With DFT (PBE), we obtain for Li3Mg2Sn [P63/mmc, hexagonal] a density of 2.63 g/cm³, an energy above competing phases of 58 meV/atom, a cohesive energy of 2.05 eV/atom and a states at Fermi level of 0.31 per eV per atom.
With r²SCAN+rVV10, we obtain for MoI3 [P-62m] a volume of 36 Å³ per atom.
Calculations on BaMg2N2 [P-3m1, trigonal] (no spin) with DFT (r2SCAN) yield a volume of 16 Å³ per atom.
Calculations on SrMgSnTe4 [I222, orthorhombic] with r²SCAN+rVV10 yield a formation energy of -0.9 eV per atom.
With a test of r²SCAN's magnetic order (no splitting calculated), we obtain for CaCoOS [P63mc] a mean altermagnetic splitting in HSE06 of 0.000 eV.
With r²SCAN+rVV10, we obtain for In2ZrBr6 [P4/mnc, tetragonal] a formation energy of -1.2 eV per atom.
Calculations on CsICl2 (cesium dichloroiodide) [R-3m, rhombohedral] with hybrid DFT (HSE06) yield a calculated least direct gap of 3.63 eV.
With DFT (r2SCAN), we obtain for V6WRe [P4/mmm, tetragonal] a shear modulus of 47.5 GPa and a Young's modulus of 134 GPa.
With DFT (PBE), we obtain for ReIr3 [P63/mmc] a volume of 15 Å³ per atom.
With DFT (r2SCAN), we obtain for Sr2Sc2(B2O5)(BO3)2 [P-1, triclinic] a formation energy of -3.2 eV per atom.
Calculations on Li7Zn13 [R3, rhombohedral] (no spin) with DFT (r2SCAN) yield a density of 5.46 g/cm³, a cohesive energy of 1.64 eV/atom and a states at Fermi level of 0.164 per eV per atom.
Calculations on Fe3O4 (iron(II,III) oxide) [Cmcm, orthorhombic] with DFT (r2SCAN) yield a largest atomic moment of 3.69 μB, a magnetisation of 0.00 T and a lead of parallel spins over the best other order of -134 meV per magnetic atom. When Fe3O4 (Fd-3m) is measured, the ordered moment is 3.82 μB (single crystal, for Fe, 298 K, A (tetrahedral) site, 1.2% Ti, room temperature uncertain). When Fe3O4 (spinel, Fd-3m) is measured, the saturation magnetisation is 0.6 T (298 K).
Calculations on orthorhombic manganese phosphide [Pnma, orthorhombic] with DFT (r2SCAN) yield a density of 5.78 g/cm³, an energy above competing phases of -54 meV/atom, a cohesive energy of 3.87 eV/atom and a states at Fermi level of 0.47 per eV per atom. Experimentally, MnP (Pnma) has a density of 5.776 g/cm³ (X-ray).
Calculations on K2PtF4 [P4/mmm, tetragonal] with derived from G0W0@HSE06 yield a widening of HSE06's gap by G0W0 of 2.36 eV.
Calculations on MoF3 [R-3c] (element: Mo) with r²SCAN+U+V (U and V by linear response) yield a largest moment of an atom by r2SCAN+U+V of 1.76 μB.
With r²SCAN+rVV10, we obtain for BaH2BO3(OH) [P21] a bulk modulus of 62 GPa.